Simulation summary

| formula | symmetry | system | theory | remark | log₁₀(N_vac/N_host) for a trapped B fraction of 0.5 at T = 100 °C | log₁₀(N_vac/N_host) for a trapped B fraction of 0.5 at T = 400 °C | log₁₀(N_vac/N_host) for a trapped B fraction of 0.5 at T = 800 °C |
|---|---|---|---|---|---|---|---|
| molybdenum mononitride | #62 | B at a vacancy trap on the N sublattice | PBEsol on rescaled r2SCAN geometries | not checked against measurements | -59.8 | -33.2 | -20.8 |
| AuAl2 | Fm-3m | B trapped at a vacancy of Au | PBEsol on rescaled r2SCAN geometries | not checked against measurements; the lowest interstitial has a host atom off its site, which may take a high barrier to reach | -45.3 | -25.0 | -15.6 |